Computed values

formula, symmetry, case, method, result
C3 Ge5 Si7 Ta1, #160, -, hybrid DFT (HSE06), "near-Fermi-level density of states (DOS, window half-width ≈ 0.4 eV) 0.114 states/eV per atom"
La4GeAsTe2, P2/m, -1% biaxial strain in the (010) plane, DFT (r2SCAN), length of lattice vector a 7.675 Å; b-axis lattice constant 4.512 Å; c lattice constant 7.829 Å; calculated density 6.212 g/cm3; average nearest-neighbor distance 3.106 Å; minimum first-shell coordination distance d_min of Te 3.260 Å